First-principles data

- amorphous gallium-zinc oxide (5:1 Ga:Zn), O atom (bonded to 3 Ga; 3.08 Å from the defect) at an O vacancy holding one H (charge -1; as H on metal; the missing O was bonded to 2 Ga and 2 Zn; nearest metals Ga at 1.4 Å, Ga at 1.7 Å, Ga at 2.1 Å, Ga at 3.0 Å and Ga at 3.6 Å): r2SCAN (remark: not checked against measurements; a learned potential made the glass; metals trap two of the electrons, and in HSE06 such forms are almost never as stable as charge +1; without the cell's charged background, about 0.2 eV higher per unit of positive charge; with the core hole its sign may differ) initial-state O 1s binding-energy shift (relative to its element's mean in the defect-free film) -0.01 eV, initial-state O 1s binding-energy shift (relative to the same atom without the defect) -0.40 eV
- Rh(CH₂CHCH₂)₃(ads) → Rh(CH₂CHCH₂)₂(ads) + CH₂CHCH₂(ads) on Rh(111): r2SCAN+rVV10//rev-vdW-DF2 (remark: the same calculation in rev-vdW-DF2 missed its lab check; it probably has a faster way to split; the saddle is mainly another motion than the bond's breaking; the slab's lower magnetic state isn't used) activation barrier from the adsorbed reactant 0.43 eV, energy of the transition state relative to the gas-phase reactant -1.19 eV
- an adlayer of CHC on Mo(111), 1.2 nm² cell: rev-vdW-DF2 (remark: the surface itself rearranges) work function (13.3 per nm²) 4.25 eV, mean Bader charge per adsorbate (13.3 per nm²) -0.93 e
- amorphous multicomponent oxide with In, Ga and Zn cations in a mole ratio of 3:1:2, O atom (bonded to 2 In and 2 Zn at 2.02 to 2.25 Å), defect-free, quenched sample 6: r2SCAN (remark: such values missed their lab check; a learned potential made the glass) quadrupole coupling C_Q of ¹⁷O -2.88 MHz, field-gradient asymmetry η 0.62